DFT results

Ge(110), with one H on each top Ge atom, after replacing 4.4 H per nm² by Cl, 1.36 nm² cell by HSE06//r2SCAN+rVV10 (remark: r2SCAN+rVV10 missed its lab check on level shifts) -> shift of the vacuum level from the unmodified surface (against the potential deep in the slab) 1.20 eV
initially bare rutile SnO2(110), after adsorbing 0.8 HBr per nm², 1.29 nm² cell by r2SCAN+rVV10 (remark: sensitive to the slab's thickness) -> shift of the vacuum level from the unmodified surface (against the potential deep in the slab) -0.04 eV
(000-1) face of 4H-SiC with one H on each top C atom, after adsorbing 24.4 O atoms per nm², 0.98 nm² surface cell by r2SCAN+rVV10 (remark: a rebuilt layer, which a real surface needn't reach; on the hexagonally stacked one of this polytype's two terraces; this method missed its lab check on level shifts) -> shift of the vacuum level from the unmodified surface (against the potential deep in the slab) 1.01 eV
SrTiO3(001) (tetragonal, SrO-terminated), starting from the bare surface, with 0.8 O per square nanometre exchanged for 2 Br apiece, 1.21 nm² surface cell by HSE06//r2SCAN+rVV10 -> shift of the vacuum level from the unmodified surface (against the potential deep in the slab) 1.92 eV
NH2/NH3-terminated GaN(0001) (3:1, one ligand on every top Ga) after HCl adsorption at 7.6 nm⁻², 1.05 nm² surface cell by RPBE//r2SCAN+rVV10 (remark: a rebuilt layer, which a real surface needn't reach; the polar slab has an unscreened field) -> shift of the vacuum level from the unmodified surface (against the potential deep in the slab) 0.56 eV
hydroxylated MgO(111), with 13.1 bridging OH per nm², after replacing 6.6 OH per nm² by F, 0.92 nm² cell by rev-vdW-DF2//r2SCAN+rVV10 -> shift of the vacuum level from the unmodified surface (against the potential deep in the slab) 1.77 eV
initially clean GaAs(110) with 0.7 adsorbed HCl molecules per nm², 1.35 nm² surface cell by rev-vdW-DF2//r2SCAN+rVV10 (remark: r2SCAN+rVV10 missed its lab check on level shifts) -> shift of the vacuum level from the unmodified surface (against the potential deep in the slab) 0.24 eV
clean hexagonal La2O3(0001) after uptake of 0.8 HBr/nm², 1.20 nm² surface cell by RPBE//r2SCAN+rVV10 -> shift of the vacuum level from the unmodified surface (against the potential deep in the slab) 0.44 eV
NH2/NH3-terminated AlN(0001) (3:1, one ligand on every top Al) after HCl adsorption at 1.0 nm⁻², 1.00 nm² surface cell by rev-vdW-DF2//r2SCAN+rVV10 (remark: a rebuilt layer, which a real surface needn't reach; the polar slab has an unscreened field) -> shift of the vacuum level from the unmodified surface (against the potential deep in the slab) 0.69 eV
initially bare diamond(100), with symmetric dimers (2×1), after adsorbing 2.0 Cl per nm², 1.01 nm² cell by HSE06//r2SCAN+rVV10 (remark: r2SCAN+rVV10 missed its lab check on level shifts; r2SCAN+rVV10's magnetism here may be an artefact) -> shift of the vacuum level from the unmodified surface (against the potential deep in the slab) 0.09 eV
initially bare α-Al2O3(0001), after replacing 10.2 O per nm² by S, 1.37 nm² surface cell by HSE06//r2SCAN+rVV10 (remark: a rebuilt layer, which a real surface needn't reach) -> shift of the vacuum level from the unmodified surface (against the potential deep in the slab) 2.31 eV
pristine rutile GeO2(110) after adsorption of 1.9 HCl/nm², 1.07 nm² surface cell by HSE06//r2SCAN+rVV10 (remark: sensitive to the slab's thickness) -> shift of the vacuum level from the unmodified surface (against the potential deep in the slab) -0.21 eV
2.7 nm⁻² HCl adsorbed on β-Si3N4(0001) with 6.0 nm⁻² OH and 6.0 nm⁻² NH, 1.50 nm² surface cell by HSE06//r2SCAN+rVV10 (remark: a rebuilt layer, which a real surface needn't reach; the starting surface has a lower form) -> shift of the vacuum level from the unmodified surface (against the potential deep in the slab) -0.90 eV
restructured clean m-ZrO2(001) after substituting 2 Cl for each of 0.9 O atoms per nm², 1.07 nm² surface cell by RPBE//r2SCAN+rVV10 -> shift of the vacuum level from the unmodified surface (against the potential deep in the slab) 0.32 eV
a rearranged form of fluorinated wurtzite ZnO(10-10), with F, after replacing 2.2 O per nm² by 2 F each, 1.34 nm² cell by HSE06//r2SCAN+rVV10 (remark: a rebuilt layer, which a real surface needn't reach) -> shift of the vacuum level from the unmodified surface (against the potential deep in the slab) 0.03 eV
initially bare Si(100), with buckled dimers (p(2×2)), after adsorbing 1.7 N per nm², 1.18 nm² cell by HSE06//r2SCAN+rVV10 (remark: a rebuilt layer, which a real surface needn't reach; r2SCAN+rVV10 missed its lab check on level shifts) -> shift of the vacuum level from the unmodified surface (against the potential deep in the slab) -0.10 eV
α-cristobalite SiO2(101) bearing 4.9 single silanols per nm², after substitution of 1.2 OH per nm² by Cl, 1.63 nm² surface cell by RPBE//r2SCAN+rVV10 -> shift of the vacuum level from the unmodified surface (against the potential deep in the slab) 0.18 eV
pristine monoclinic HfO2(-111) slab after adding 3.1 HCl per nm² as adsorbate, 1.31 nm² surface cell by rev-vdW-DF2//r2SCAN+rVV10 (remark: a rebuilt layer, which a real surface needn't reach) -> shift of the vacuum level from the unmodified surface (against the potential deep in the slab) 0.24 eV
S-substituted bixbyite Y2O3(111) (6.2 O per nm² replaced by S, starting from the bare surface), 1.94 nm² surface cell by r2SCAN+rVV10 (remark: a rebuilt layer, which a real surface needn't reach) -> shift of the vacuum level from the unmodified surface (against the potential deep in the slab) 2.08 eV
OH-terminated a-InGaZnO4 with 5.2 HCl/nm² adsorbed (rearranged structure), 1.16 nm² surface cell by r2SCAN+rVV10 (remark: a rebuilt layer, which a real surface needn't reach; one patch of a glass that a learned potential made) -> shift of the vacuum level from the unmodified surface (against the potential deep in the slab) 1.16 eV
initially bare anatase TiO2(001), after adsorbing 1.6 HF per nm², 1.28 nm² cell by HSE06//r2SCAN+rVV10 (remark: a rebuilt layer, which a real surface needn't reach; the starting surface has a lower form) -> shift of the vacuum level from the unmodified surface (against the potential deep in the slab) 0.90 eV
initially clean InP(110) after adsorption of 10.9 Br atoms per nm², 1.47 nm² surface cell by r2SCAN+rVV10 (remark: a rebuilt layer, which a real surface needn't reach; this method missed its lab check on level shifts) -> shift of the vacuum level from the unmodified surface (against the potential deep in the slab) 1.28 eV
initially bare Si0.5Ge0.5(100)-p(2×2) with buckled dimers after adsorption of 4.9 Cl per nm², 1.23 nm² surface cell by HSE06//r2SCAN+rVV10 (remark: one random arrangement of the alloy; r2SCAN+rVV10 missed its lab check on level shifts) -> shift of the vacuum level from the unmodified surface (against the potential deep in the slab) 0.94 eV
α-MoO3(010) (initially bare) at a coverage of 7.0 HF/nm², 1.29 nm² surface cell by rev-vdW-DF2//r2SCAN+rVV10 (remark: a rebuilt layer, which a real surface needn't reach; the slab may be too thin) -> shift of the vacuum level from the unmodified surface (against the potential deep in the slab) -0.48 eV